DFT results

crystal	system	theory	remark	emission width at 0 K (electron capture at charge 0) [eV]	emission width at 0 K (hole capture at charge -1) [eV]
4H-silicon carbide	Be_Si–Mg_Si pair, at two h-type Si lattice sites, spin moment 2 μB in the 0 charge state and 1 μB in the -1 charge state, the -1 state being metastable rather than the lowest-energy form	HISS	the spin is unsure; such values missed their lab check	0.41	0.39